Simulation summary

Crystal & Symmetry & Case & observed & Method & Calculated lowest direct bandgap [eV] \\
\hline
LiGaO2 & Pna21 & on the r2SCAN structure & band gap 5.6 eV (orthorhombic) & B3LYP & 5.43 \\